Calculated properties

| Formula | Space group | Functional | Shear modulus [GPa] | Young's modulus (Y) [GPa] |
|---|---|---|---|---|
| ordered Sr0.5Ca0.5S | R-3m | r²SCAN | 38 | 94 |
| MnFeF5 | P21/c | r2SCAN+U | 28 | 73 |
| Ni3Fe8TeO18 | Pc | r2SCAN+U | 86 | 225 |
| HfTi8PbSi2C6 | P3m1 | r²SCAN | 110.6 | 274 |